DFT results

Crystal; Case; Method; Remark; Result
AlH(CH3)2* → AlH(CH3)* + CH3* on the Al/Ir-terminated IrAl(110) surface with 3.9 preadsorbed Al atoms/nm²; surface cell area 1.02 nm²; harmonic transition-state theory on RPBE//rev-vdW-DF2; "it may split as it lands; the saddle is mainly another motion than the bond's breaking"; "log10 k_fwd (s⁻¹) at 200 °C 4.1; log10 k_fwd (s⁻¹) at 300 °C 5.5; log10 k_fwd (s⁻¹) at 400 °C 6.5"
elementary step Si2H6* → SiH3SiH2* + H* on tetragonal WSi2(112) (Si termination) with N(CH3)2 pre-adsorbed at 4.0 per nm²; surface cell area 1.24 nm²; harmonic transition-state theory on RPBE//rev-vdW-DF2; the reactant is unbound in this method, so this means little; "log10 k_fwd (s⁻¹) at 200 °C -2.6; log10 k_fwd (s⁻¹) at 300 °C -0.2; log10 k_fwd (s⁻¹) at 400 °C 1.5"
the reaction Hf(NH3)CpCl3* → Hf(HCl)(NH2)CpCl2* on Hf/N-terminated HfN(100); -; harmonic transition-state theory on optB88-vdW//rev-vdW-DF2; "the same calculation in rev-vdW-DF2 missed its lab check on barriers; an adsorbate's ring lies on the surface, and has nearly left its metal; the barrier may be far too high, as the path may not begin at the reactant's lowest pose; a reactant or product has no intact minimum; further bonds break past the saddle"; "log10 k_fwd (s⁻¹) at 200 °C -11.2; log10 k_fwd (s⁻¹) at 300 °C -7.2; log10 k_fwd (s⁻¹) at 400 °C -4.5"
Mo((CH3)3CN)2(N(CH3)2)2* → Mo((CH3)3CN)2(N(CH3)2)* + N(CH3)2* on Mo(110) with 9.1 CO/nm² preadsorbed; surface cell area 1.75 nm²; harmonic transition-state theory on RPBE//rev-vdW-DF2; "may be too fast, as any rise to the separated fragments isn't counted; the reactant is unbound in this method, so this means little"; "log10 k_fwd (s⁻¹) at 200 °C 13.0; log10 k_fwd (s⁻¹) at 300 °C 13.1; log10 k_fwd (s⁻¹) at 400 °C 13.1"
reaction AlH(CH3)2* → AlH(CH3)* + CH3* on Al-terminated RuAl(100) precovered with 1.9 dmbd per nm²; 1.61 nm² cell, dmbd: 2,3-dimethylbutadiene; harmonic transition-state theory on rev-vdW-DF2; this method missed its lab check on clean surfaces' barriers; "log10 k_fwd (s⁻¹) at 200 °C 4.5; log10 k_fwd (s⁻¹) at 300 °C 6.0; log10 k_fwd (s⁻¹) at 400 °C 7.0; log10 of the reactive sticking probability at 300 °C, assuming no blocking by the layer 0.0"
the reaction Ti(CH3CH(CH3)O)(CH3C(CH3)O)* → Ti(CH3CH(CH3)O)* + CH3C(CH3)O* on Si/Ti-terminated Ti5Si3(0001); -; harmonic transition-state theory on optB88-vdW//rev-vdW-DF2; "the same calculation in rev-vdW-DF2 missed its lab check on barriers; the program warned about an electronic state; the saddle has no imaginary mode on a rigid slab"; "log10 k_fwd (s⁻¹) at 200 °C 7.0; log10 k_fwd (s⁻¹) at 300 °C 8.0; log10 k_fwd (s⁻¹) at 400 °C 8.6; log10 of the site-normalized backward rate constant in s⁻¹ at unit coverages, 300 °C 8.9"
the reaction Mo(PF3)6* → Mo(PF3)5* + PF3* on Si-terminated tetragonal MoSi2(112) precovered with 2.4 H per nm²; 1.65 nm² cell; harmonic transition-state theory on rev-vdW-DF2; "this method missed its lab check on clean surfaces' barriers; may be too fast, as any rise to the separated fragments isn't counted"; "log10 k_fwd (s⁻¹) at 200 °C 0.0; log10 k_fwd (s⁻¹) at 300 °C 2.3; log10 k_fwd (s⁻¹) at 400 °C 4.0; log10 of the reactive sticking probability at 300 °C, assuming no blocking by the layer -11.3"
reaction Rh(CH2CHCHCH2)(Cp)* → Rh(CH2CHCHCH2)* + (Cp)* on Rh(211) precovered with 11.2 H per nm²; surface cell area 1.78 nm²; harmonic transition-state theory on optB88-vdW//rev-vdW-DF2; "the same calculation in rev-vdW-DF2 missed its lab check on clean surfaces' barriers; may be too fast, as any rise to the separated fragments isn't counted"; "log10 k_fwd (s⁻¹) at 200 °C 10.5; log10 k_fwd (s⁻¹) at 300 °C 11.0; log10 k_fwd (s⁻¹) at 400 °C 11.4; log10 of the reactive sticking probability at 300 °C, assuming no blocking by the layer 0.0"
reaction SiH4* → SiH3* + H* on Ir(211) precovered with 1.6 hfac per nm²; 1.82 nm² cell, hfac: hexafluoroacetylacetonate; harmonic transition-state theory on rev-vdW-DF2; "this method missed its lab check on clean surfaces' barriers; it may split as it lands; the saddle is mainly another motion than the bond's breaking; may be too fast, as any rise to the separated fragments isn't counted; a reactant or product has no intact minimum"; "log10 k_fwd (s⁻¹) at 200 °C 9.3; log10 k_fwd (s⁻¹) at 300 °C 9.6; log10 k_fwd (s⁻¹) at 400 °C 9.8"
formation of Ta(CH3OH)(CH3O)3(NH)* from Ta(CH3O)4(NH2)* on the N-terminated (10-11) facet of ε-phase TaN; -; harmonic transition-state theory on rev-vdW-DF2; "this method missed its lab check on barriers; a bond is so stretched that an adsorbate may be little more than its pieces"; "log10 k_fwd (s⁻¹) at 200 °C -0.1; log10 k_fwd (s⁻¹) at 300 °C 2.0; log10 k_fwd (s⁻¹) at 400 °C 3.6"
decomposition of Al(CH3)2Cl* to Al(CH3)2* + Cl* over Al/Rh-terminated RhAl(110) in the presence of preadsorbed atomic fluorine (11.9 atoms/nm²); surface cell area 1.01 nm²; harmonic transition-state theory on r2SCAN+rVV10//rev-vdW-DF2; "the same calculation in rev-vdW-DF2 missed its lab check on clean surfaces' barriers; the surface itself rearranges; the layer rearranges into a higher form than its reference, and a lower one may exist; an adsorbed state may be short-lived; it may split as it lands; the layer has a lower arrangement that the search missed; may include a further rebuilding of the surface; may be too fast, as any rise to the separated fragments isn't counted"; "log10 k_fwd (s⁻¹) at 200 °C 10.0; log10 k_fwd (s⁻¹) at 300 °C 10.8; log10 k_fwd (s⁻¹) at 400 °C 11.3"
the reaction TaF5* → TaF4* + F* on Al-terminated Al3Ta(110) precovered with 17.2 H per nm²; 1.4 nm² cell; harmonic transition-state theory on optB88-vdW//rev-vdW-DF2; "the same calculation in rev-vdW-DF2 missed its lab check on clean surfaces' barriers; the surface itself rearranges; the search may have missed a lower arrangement of the layer; may include a further rebuilding of the surface; may be too fast, as any rise to the separated fragments isn't counted"; "log10 k_fwd (s⁻¹) at 200 °C 5.5; log10 k_fwd (s⁻¹) at 300 °C 6.6; log10 k_fwd (s⁻¹) at 400 °C 7.4"
N2O* → NO* + N* on Ru(0001) precovered with 9.8 O/nm²; surface cell area 1.02 nm²; harmonic transition-state theory on rev-vdW-DF2; "this method missed its lab check on clean surfaces' barriers; the barrier may be too high, as the path starts above the reactants' lowest state"; "log10 k_fwd (s⁻¹) at 200 °C 3.3; log10 k_fwd (s⁻¹) at 300 °C 4.9; log10 k_fwd (s⁻¹) at 400 °C 6.0; log10 of the site-normalized backward rate constant in s⁻¹ at unit coverages, 300 °C -2.6; log10 of the reactive sticking probability at 300 °C, assuming no blocking by the layer -4.7"
reaction AlH3(N(CH3)3)* → AlH3* + N(CH3)3* on Al/Ni-terminated NiAl(110) precovered with 3.0 Me-amd per nm²; 1.64 nm² cell, Me-amd: N,N'-dimethylacetamidinate; harmonic transition-state theory on rev-vdW-DF2; "this method missed its lab check on clean surfaces' barriers; getting through the layer probably has a higher barrier; may be too fast, as any rise to the separated fragments isn't counted"; "log10 k_fwd (s⁻¹) at 200 °C 3.6; log10 k_fwd (s⁻¹) at 300 °C 4.8; log10 k_fwd (s⁻¹) at 400 °C 5.6; log10 of the reactive sticking probability at 300 °C, assuming no blocking by the layer -7.8"
splitting of surface-bound SiFN(CH3)2 into surface-bound SiN(CH3)2 and one fluorine adatom on the nickel/silicon-terminated (010) face of NiSi (b the shortest axis, c the longest); -; harmonic transition-state theory on r2SCAN+rVV10//rev-vdW-DF2; the same calculation in rev-vdW-DF2 missed its lab check on barriers; "log10 k_fwd (s⁻¹) at 200 °C 2.6; log10 k_fwd (s⁻¹) at 300 °C 4.7; log10 k_fwd (s⁻¹) at 400 °C 6.1; log10 of the site-normalized backward rate constant in s⁻¹ at unit coverages, 300 °C 5.0"
the reaction CH3CH(CH)O* → CH3CHCH* + O* on Si/Ti-terminated C54-TiSi2(131) (axes a < b < c); -; harmonic transition-state theory on RPBE//rev-vdW-DF2; -; "log10 k_fwd (s⁻¹) at 200 °C 6.2; log10 k_fwd (s⁻¹) at 300 °C 7.4; log10 k_fwd (s⁻¹) at 400 °C 8.3; log10 of the site-normalized backward rate constant in s⁻¹ at unit coverages, 300 °C -2.6"
reaction CpH* → (Cp)* + H* on Si-terminated HfSi(210) (axes b < c < a); -; harmonic transition-state theory on RPBE//rev-vdW-DF2; the saddle is mainly another motion than the bond's breaking; "log10 k_fwd (s⁻¹) at 200 °C 11.0; log10 k_fwd (s⁻¹) at 300 °C 11.4; log10 k_fwd (s⁻¹) at 400 °C 11.7; log10 of the site-normalized backward rate constant in s⁻¹ at unit coverages, 300 °C 3.5; log10 of the reactive uptake coefficient per gas-surface collision at T = 300 °C -7.5"
*AlH(CH3)Cl → *Al(CH3)Cl + *H on Ni2Al3(10-11) (Al-terminated); -; harmonic transition-state theory on RPBE//rev-vdW-DF2; -; "log10 k_fwd (s⁻¹) at 200 °C 8.7; log10 k_fwd (s⁻¹) at 300 °C 9.4; log10 k_fwd (s⁻¹) at 400 °C 10.0; log10 of the site-normalized backward rate constant in s⁻¹ at unit coverages, 300 °C 10.7; log10 of the reactive uptake coefficient per gas-surface collision at T = 300 °C 0.0"
the reaction CH3* → CH2* + H* on Si-terminated Mo3Si(110) precovered with 7.4 CH3 per nm²; 1.35 nm² cell; harmonic transition-state theory on RPBE//rev-vdW-DF2; "the layer has a lower arrangement that the search missed; the barrier may be too high, as the path starts above the reactants' lowest state"; "log10 k_fwd (s⁻¹) at 200 °C 2.2; log10 k_fwd (s⁻¹) at 300 °C 4.1; log10 k_fwd (s⁻¹) at 400 °C 5.5"
reaction RuO4* → RuO3* + O* on Ru/Si-terminated CsCl-type RuSi(110) precovered with 4.1 I per nm²; surface cell area 0.97 nm²; harmonic transition-state theory on rev-vdW-DF2; "this method missed its lab check on clean surfaces' barriers; the surface itself rearranges; the layer rearranges into a higher form than its reference, and a lower one may exist; an earlier saddle may be higher; may be too fast, as any rise to the separated fragments isn't counted"; "log10 k_fwd (s⁻¹) at 200 °C 12.5; log10 k_fwd (s⁻¹) at 300 °C 12.6; log10 k_fwd (s⁻¹) at 400 °C 12.6; log10 of the reactive sticking probability at 300 °C, assuming no blocking by the layer 0.0"
Si2Cl6* → SiCl2SiCl3* + Cl* on Si-terminated NiSi2(111) with 15.6 Si/nm² preadsorbed; surface cell area 1.15 nm²; harmonic transition-state theory on optB88-vdW//rev-vdW-DF2; "the same calculation in rev-vdW-DF2 missed its lab check on clean surfaces' barriers; may be too fast, as any rise to the separated fragments isn't counted"; "log10 k_fwd (s⁻¹) at 200 °C 6.1; log10 k_fwd (s⁻¹) at 300 °C 7.2; log10 k_fwd (s⁻¹) at 400 °C 8.0; log10 of the reactive uptake coefficient per gas-surface collision at T = 300 °C -5.0"
reaction Co(tmeda)Cl2* → CoCl2* + tmeda* on Si-terminated CoSi2(111) precovered with 5.4 CH3 per nm²; 1.49 nm² cell, tmeda: tetramethylethylenediamine; harmonic transition-state theory on RPBE//rev-vdW-DF2; "the surface itself rearranges; DFT didn't follow the whole path; may be too fast, as any rise to the separated fragments isn't counted"; "log10 k_fwd (s⁻¹) at 200 °C 0.3; log10 k_fwd (s⁻¹) at 300 °C 2.4; log10 k_fwd (s⁻¹) at 400 °C 3.9"
the reaction Ti(CH3)Cp2* → Ti(CH3)(Cp)* + (Cp)* on N/Ti-terminated TiN(100); -; harmonic transition-state theory on r2SCAN+rVV10//rev-vdW-DF2; the same calculation in rev-vdW-DF2 missed its lab check on barriers; "log10 k_fwd (s⁻¹) at 200 °C 12.5; log10 k_fwd (s⁻¹) at 300 °C 12.6; log10 k_fwd (s⁻¹) at 400 °C 12.7; log10 of the site-normalized backward rate constant in s⁻¹ at unit coverages, 300 °C 9.9"
reaction Ni(CO)4* → Ni(CO)3* + CO* on Ni-terminated δ-Ni2Si(100) (axes b < a < c) precovered with 5.7 CH3 per nm²; surface cell area 1.05 nm²; harmonic transition-state theory on rev-vdW-DF2; "this method missed its lab check on clean surfaces' barriers; the layer rearranges into a higher form than its reference, and a lower one may exist; it may split as it lands; the saddle is mainly another motion than the bond's breaking; may be too fast, as any rise to the separated fragments isn't counted"; "log10 k_fwd (s⁻¹) at 200 °C 8.3; log10 k_fwd (s⁻¹) at 300 °C 9.0; log10 k_fwd (s⁻¹) at 400 °C 9.4"
the reaction Co(Me-amd)2* → Co(CH3NC(CH3)NCH2)(Me-amd)* + H* on Co/Si-terminated CoSi(100) precovered with 14.1 Si per nm²; 1.56 nm² cell, Me-amd: N,N'-dimethylacetamidinate; harmonic transition-state theory on RPBE//rev-vdW-DF2; "the surface itself rearranges; may be too fast, as any rise to the separated fragments isn't counted"; "log10 k_fwd (s⁻¹) at 200 °C -3.1; log10 k_fwd (s⁻¹) at 300 °C -0.3; log10 k_fwd (s⁻¹) at 400 °C 1.6; log10 of the reactive uptake coefficient per gas-surface collision at T = 300 °C -4.6"
CH3CH(CH3)N* → CH3C(CH3)N* + H* step on the (101) face of Al/Cu-terminated θ-CuAl2; -; harmonic transition-state theory on r2SCAN+rVV10//rev-vdW-DF2; the same calculation in rev-vdW-DF2 missed its lab check on barriers; "log10 k_fwd (s⁻¹) at 200 °C -0.2; log10 k_fwd (s⁻¹) at 300 °C 2.1; log10 k_fwd (s⁻¹) at 400 °C 3.7; log10 of the site-normalized backward rate constant in s⁻¹ at unit coverages, 300 °C 2.2"
reaction Zr(CH3O)(MeCp)(CH3)* → Zr(CH3O)(CH3)* + (MeCp)* on Al-terminated D023-ZrAl3(110); -; harmonic transition-state theory on rev-vdW-DF2; "this method missed its lab check on barriers; the barrier may be too low, as DFT didn't follow the whole path; a much lower path may exist"; "log10 k_fwd (s⁻¹) at 200 °C -2.0; log10 k_fwd (s⁻¹) at 300 °C 0.7; log10 k_fwd (s⁻¹) at 400 °C 2.6; log10 of the site-normalized backward rate constant in s⁻¹ at unit coverages, 300 °C 5.5"
cleavage of Si2Cl6* into SiCl2SiCl3* + Cl* on a TaSi2(10-12) slab terminated by Si and pre-covered by 6.5 CH3O per nm²; surface cell area 1.53 nm²; harmonic transition-state theory on RPBE//rev-vdW-DF2; "the surface itself rearranges; the barrier may be too low, as DFT didn't follow the whole path; may be too fast, as any rise to the separated fragments isn't counted; the reactant is unbound in this method, so this means little"; "log10 k_fwd (s⁻¹) at 200 °C -6.2; log10 k_fwd (s⁻¹) at 300 °C -2.8; log10 k_fwd (s⁻¹) at 400 °C -0.5"
reaction Al(C2H5)2(acac)* → Al(C2H5)2* + acac* on Al/Cu-terminated η2-CuAl(001) (axes b < c < a); acac: acetylacetonate; harmonic transition-state theory on RPBE//rev-vdW-DF2; no saddle, and the path may rise further; "log10 k_fwd (s⁻¹) at 200 °C 2.1; log10 k_fwd (s⁻¹) at 300 °C 4.2; log10 k_fwd (s⁻¹) at 400 °C 5.7; log10 of the site-normalized backward rate constant in s⁻¹ at unit coverages, 300 °C 4.5; log10 of the reactive uptake coefficient per gas-surface collision at T = 300 °C -14.2"
reaction SiCH3* → CH3* + Si* on Sc/Si-terminated ScSi(010) (axes c < a < b); -; harmonic transition-state theory on r2SCAN+rVV10//rev-vdW-DF2; the same calculation in rev-vdW-DF2 missed its lab check on barriers; "log10 k_fwd (s⁻¹) at 200 °C 8.0; log10 k_fwd (s⁻¹) at 300 °C 9.1; log10 k_fwd (s⁻¹) at 400 °C 9.8; log10 of the site-normalized backward rate constant in s⁻¹ at unit coverages, 300 °C 4.6"
the reaction Nb(CH3)3Cl2* → Nb(CH3)2Cl2* + CH3* on Si-terminated NbSi2(10-12) precovered with 13.7 Si per nm²; 1.53 nm² cell; harmonic transition-state theory on rev-vdW-DF2; "this method missed its lab check on clean surfaces' barriers; an adsorbed state may be short-lived; a ligand has nearly left the adsorbed molecule; the layer has a lower arrangement that the search missed; the barrier may be too high, as the path starts above the reactants' lowest state; may be too fast, as any rise to the separated fragments isn't counted"; "log10 k_fwd (s⁻¹) at 200 °C 4.2; log10 k_fwd (s⁻¹) at 300 °C 5.5; log10 k_fwd (s⁻¹) at 400 °C 6.4"